Computed values

DFT (r2SCAN) gives a Ga atom (bonded to 5 O; 2.51 Å from the defect) at an O vacancy holding two H (charge +2; as one H on metal and a hydroxyl; the missing O was bonded to 2 In and 1 Zn; nearest metals In at 2.0 Å, In at 2.3 Å, Zn at 2.7 Å, Ga at 3.4 Å and Ga at 3.6 Å) in am-InGaZnO4 (remark: not checked against measurements; a learned potential made the glass; the structure isn't a minimum in HSE06; without the cell's charged background, about 0.2 eV higher per unit of positive charge; with the core hole its sign may differ) an initial-state chemical shift of the Ga 1s binding energy from its mean in the defect-free film of 0.07 eV and a Ga 1s BE shift (initial state only, same atom, defective minus pristine) of 0.33 eV.